Calculated properties

KLi₂Bi (R3̄m)
functional: TASK
conduction-band effective mass: 0.24 mₑ

LiLuSi2O6 (R-3)
functional: DFT-r2SCAN
conduction-band effective mass: 0.62 mₑ

Mg3Hf2ZrIr3In3 (Imm2)
functional: DFT-r2SCAN
remark: doubtful
conduction-band effective mass: 1.06 mₑ

InGa₂AlSb₄ (I4̄2m)
functional: r²SCAN+SOC
conduction-band effective mass: 0.03 mₑ

In₃GaAlP₅ (R3m)
functional: DFT-PBEsol
conduction-band effective mass: 0.10 mₑ

LiScAuAl (F4̄3m)
functional: mBJ
conduction-band effective mass: 0.89 mₑ

TlSe-type KInS₂
functional: optB88-vdW
conduction-band effective mass: 0.30 mₑ

ordered Ge₂.₅Si₀.₅N₄ (F4̄3m)
functional: DFT-PBEsol
conduction-band effective mass: 0.37 mₑ

AgBiSnS4 (Imma)
functional: DFT-r2SCAN
conduction-band effective mass: 0.31 mₑ

Zn₂HfSnO₆ (R3)
functional: DFT-HSE06
conduction-band effective mass: 0.32 mₑ

Zn₄SeS₃Br₄ (P1)
functional: WC
conduction-band effective mass: 0.43 mₑ

PbB2SO2F2 (Cm)
functional: r²SCAN+rVV10
conduction-band effective mass: 0.51 mₑ